Calculated properties

According to HSE06 on r2SCAN+rVV10 geometries, a free-standing (210) film of 3 cation layers cut from antipolar orthorhombic (Pbca) Hf0.5Zr0.5O2 (indexed on a 10.0 × 5.2 × 5.1 Å cell, Hf and Zr in alternate planes, bare) (remark: not checked against measurements; it may have no barrier to the lower form; only metastable; the k-mesh can miss a band edge) has a mean IE of the two faces of 5.94 eV, an E$_{vac}$ − E$_{CBM}$ averaged over both faces of 1.67 eV and a theoretical electronic band gap (counting any surface states) of 4.28 eV.
According to one-shot HSE06 on r2SCAN+rVV10 orbitals and geometries, an unsupported 3-cation-layer (001) slab cleaved from ferroelectric o-ZrO$_2$ (Pca21) (polar axis c, 1×2 cell, with 1 × (O²⁻ added on the positive face and O²⁻ taken off on the negative face) per 53 Å² cell) (remark: not checked against measurements; it may have no barrier to the lower form; only metastable; the k-mesh can miss a band edge) has an ionization potential (IP) on the positive-polarization side of 8.56 eV, an ionization energy of the negative polar surface of 7.86 eV, a χ (P⁺ surface) of 4.00 eV, an electron affinity (negative polarization face) of 3.31 eV and a theoretical electronic band gap (counting any surface states) of 4.56 eV.
At the one-shot HSE06 on r2SCAN+rVV10 orbitals and geometries level, an unsupported 5-cation-layer (111) slab cleaved from ferroelectric o-HfO$_2$ (Pca21) (polar axis c, with 2 H2O taken up on each face and 1 × (H⁺ taken off on the positive face and H⁺ added on the negative face) per 45 Å² cell) (remark: not checked against measurements; sensitive to the arrangement of H; the k-mesh can miss a band edge) shows an ionization potential (IP) on the positive-polarization side of 6.99 eV, an ionization energy of the negative polar surface of 7.32 eV, a χ (P⁺ surface) of 0.91 eV, an electron affinity (negative polarization face) of 1.24 eV and a theoretical electronic band gap (counting any surface states) of 6.08 eV.
At the r2SCAN+rVV10 level, a free-standing brookite TiO$_2$(100) slab with 6 cation layers (indexed on a 9.2 × 5.4 × 5.1 Å cell, with 1 × (3 O replaced by 2 N) on each face per 28 Å² cell) (remark: not checked against measurements; the k-mesh can miss a band edge) shows a mean IE of the two faces of 6.48 eV, an E$_{vac}$ − E$_{CBM}$ averaged over both faces of 4.13 eV and a theoretical electronic band gap (counting any surface states) of 2.35 eV.
At the r2SCAN+rVV10 level, a free-standing (100) film of 2 cation layers cut from body-centred tetragonal (P42/mnm) ZnO (indexed on a 5.5 × 5.5 × 3.3 Å cell, bare) (remark: the same calculation in HSE06 missed its lab check; the k-mesh can miss a band edge) shows an IE from the bulk valence band edge (two-face mean) of 5.77 eV.
At the one-shot HSE06 on r2SCAN+rVV10 orbitals and geometries level, a free-standing (001) film of 6 cation layers cut from monoclinic (P21/c) HfO2 (2×1 cell, bare, doped with 1 Al for Hf and 1 interstitial H per 53 Å² cell, dopants in the outermost cation layer) (remark: not checked against measurements; the k-mesh can miss a band edge) shows an ionization energy of the surface near the dopants of 8.11 eV, a far-side ionization potential (IP) of 8.17 eV, a depth of the conduction band minimum below the vacuum level of the face near the dopants of 2.71 eV, an electron affinity E$_{ea}$ of the film face away from the dopants of 2.78 eV and a theoretical electronic band gap (counting any surface states) of 5.39 eV.